Within ωB97M-V/SMD//B3LYP-D4 with no outer waters, [Mg(NH2OH)(H2O)5]2+ (solvent: water) (octahedral, singlet, ligand bound by 1 O on N, protonated at amine N; ligand, in any protonation state: hydroxylamine) is found to have a Wiberg bond order from Mg to the ligand's O on N of 0.12 and a Wiberg bond index (WBI) of the Mg–water bond of 0.09.